DFT results

formula & system & theory & Mo–O distance to the leaving group [Å] \\
\hline
INT2 structure on the aqueous-phase pathway for Mo–O scission of MoO₂(OH)-OMoO₂OH (a molecular model of MoO₃) by the HF₂⁻ anion & 6 further explicit waters, etchant at 1 mol/L, a path on which the metal first binds the new group; at this point: with the bond whole and a new group other than water on the metal & B3LYP-D4/C-PCM & 1.913 \\